Relaxed structures from a DFT study of interstitial F at the (114)[1-10] symmetric tilt grain boundary in C11b MoSi2

They can include metastable forms and reference structures, such as a clean host or a free molecule. Learned potentials proposed many of the starting structures, and made any amorphous part.

A slab (FMo48Si96, net moment 0.8 μB), relaxed in r2SCAN with the first 24 atoms held:
145
Lattice="6.792 -5.9819 0 6.792 5.9819 0 0 0 35.92" pbc="T T F"
Si 2.052 0.13 16.226
Si 6.58 0.13 16.226
Si 11.108 0.13 16.226
Si 6.548 -2.53 16.537
Si 4.284 3.452 16.537
Si 8.812 3.452 16.537
Mo 6.553 -5.111 17.121
Mo 4.289 0.871 17.121
Mo 8.817 0.871 17.121
Si 4.532 -1.551 17.494
Si 9.06 -1.551 17.494
Si 6.796 4.431 17.494
Si 7.612 -3.339 18.455
Si 5.348 2.643 18.455
Si 9.876 2.643 18.455
Mo 2.321 -0.945 18.718
Mo 6.849 -0.945 18.718
Mo 11.377 -0.945 18.718
Si 2.659 1.523 19.21
Si 7.187 1.523 19.21
Si 11.715 1.523 19.21
Si 4.719 -1.729 19.872
Si 9.247 -1.729 19.872
Si 6.983 4.253 19.872
Si 4.021 -2.664 6.495
Si 8.549 -2.664 6.495
Si 6.285 3.318 6.495
Mo 2.046 0.941 6.883
Mo 6.574 0.941 6.883
Mo 11.102 0.941 6.883
Si 1.989 -1.564 7.261
Si 6.517 -1.564 7.262
Si 11.045 -1.564 7.262
Si 6.567 -4.231 7.659
Si 4.303 1.751 7.659
Si 8.831 1.751 7.659
Mo 4.311 -0.801 8.266
Mo 8.839 -0.801 8.266
Mo 6.575 5.18 8.266
Si 4.335 -3.384 8.798
Si 8.863 -3.384 8.798
Si 6.599 2.597 8.798
Si 2.05 0.057 9.235
Si 6.578 0.057 9.235
Si 11.106 0.057 9.235
Mo 6.578 -2.504 9.714
Mo 4.314 3.478 9.714
Mo 8.842 3.478 9.714
Si 6.58 -5.055 10.209
Si 4.316 0.927 10.209
Si 8.844 0.927 10.209
Si 4.318 -1.641 10.687
Si 8.846 -1.641 10.687
Si 6.582 4.341 10.687
Mo 2.05 1.774 11.224
Mo 6.578 1.774 11.224
Mo 11.106 1.774 11.224
Si 2.053 -0.785 11.706
Si 6.58 -0.785 11.706
Si 11.108 -0.785 11.707
Si 6.58 -3.359 12.182
Si 4.316 2.623 12.182
Si 8.844 2.623 12.182
Mo 4.315 0.063 12.678
Mo 8.843 0.063 12.678
Mo 13.371 0.063 12.678
Si 4.314 -2.508 13.21
Si 8.842 -2.508 13.21
Si 6.578 3.474 13.21
Si 2.051 0.905 13.679
Si 6.579 0.905 13.679
Si 11.107 0.905 13.679
Mo 2.054 -1.634 14.178
Mo 6.582 -1.634 14.178
Mo 11.11 -1.634 14.178
Si 6.581 -4.227 14.678
Si 4.317 1.755 14.678
Si 8.845 1.755 14.678
Si 4.311 -0.773 15.113
Si 8.839 -0.773 15.113
Si 6.575 5.209 15.113
Mo 4.327 -3.341 15.626
Mo 8.855 -3.341 15.626
Mo 6.59 2.64 15.626
Mo 7.046 -5.2 20.282
Mo 4.782 0.784 20.283
Mo 9.309 0.783 20.282
Si 6.972 -2.635 20.78
Si 4.708 3.35 20.784
Si 9.235 3.35 20.783
Si 2.488 -0.048 21.235
Si 7.016 -0.046 21.237
Si 11.544 -0.048 21.235
Mo 4.739 -3.476 21.728
Mo 9.267 -3.475 21.731
Mo 7.002 2.508 21.735
Si 4.747 -0.903 22.272
Si 9.272 -0.904 22.273
Si 7.009 5.085 22.28
Si 7.003 -4.334 22.714
Si 9.268 1.649 22.711
Si 4.739 1.65 22.715
Mo 2.489 -1.771 23.21
Mo 7.014 -1.771 23.21
Mo 11.538 -1.772 23.214
Si 2.481 0.784 23.737
Si 7.008 0.793 23.739
Si 11.536 0.784 23.735
Si 4.75 -2.632 24.195
Si 9.276 -2.628 24.2
Si 7.01 3.367 24.205
Mo 0.217 -0.058 24.693
Mo 4.751 -0.061 24.692
Mo 9.27 -0.059 24.691
Si 7.012 -3.499 25.227
Si 4.742 2.517 25.236
Si 9.281 2.515 25.225
Si 2.479 -0.895 25.713
Si 7.013 -0.937 25.687
Si 11.54 -0.896 25.725
Mo 2.483 1.639 26.18
Mo 11.539 1.637 26.171
Mo 7.012 1.658 26.19
Si 4.76 -1.804 26.669
Si 9.255 -1.792 26.678
Si 7.011 4.227 26.688
Si 4.755 0.764 27.115
Si 9.321 0.758 27.114
Si 6.997 -5.175 27.256
Mo 7.008 -2.613 27.641
Mo 9.296 3.357 27.629
Mo 4.715 3.342 27.656
Si 7.002 -0.007 28.123
Si 2.451 -0.099 28.232
Si 11.56 -0.05 28.295
Si 4.715 -3.503 28.64
Si 9.211 -3.452 28.633
Si 6.97 2.659 28.712
Mo 4.814 -0.953 29.036
Mo 9.213 -0.919 29.047
Mo 7.012 5.097 29.137
Si 4.403 1.425 29.431
Si 9.033 1.504 29.411
Si 7.009 -1.318 30.067
F 7.175 5.581 30.949
